{"formula": "Ir₄LaCsGe₂Si₂", "sg": "P4mm", "xc": "r²SCAN", "rigidity modulus [GPa]": 49, "Young modulus [GPa]": 119}